First-principles data

## AgCdGaTe3 (C2221)
DFT-HSE06 results
net magnetic moment: 0.00 μB/atom

## Si₂BP (I4̄2d)
r²SCAN+rVV10 results
net magnetic moment: 0.00 μB/atom

## Cr₄GeSe₈ (F4̄3m)
DFT-r2SCAN results
remark: the magnetic order is undecided
net magnetic moment: 0.00 μB/atom

## Na₂Sb₄O₇ (C2/c)
r²SCANh results
net magnetic moment: 0.00 μB/atom

## YGaTe2 (R-3m)
r²SCAN+rVV10 results
net magnetic moment: 0.00 μB/atom

## CaBi₂Te₄ (R3̄m)
DFT-r2SCAN results
net magnetic moment: 0.00 μB/atom

## Cs2TeSe3 (P21/c)
r²SCAN+rVV10 results
net magnetic moment: 0.00 μB/atom

## Ta₅Al₃B (P6₃/mcm)
DFT-r2SCAN results
net magnetic moment: 0.00 μB/atom

## celestite (SrSO₄)
r²SCAN+rVV10 results
net magnetic moment: 0.00 μB/atom

## Cu₂ScSe₃ (C2/m)
DFT-r2SCAN results
net magnetic moment: 0.00 μB/atom

## Ca₂Pd₂Bi (P4/mbm)
DFT-r2SCAN results
net magnetic moment: 0.00 μB/atom

## BaAu₂O₄ (I4₁/a)
DFT-r2SCAN results
net magnetic moment: 0.00 μB/atom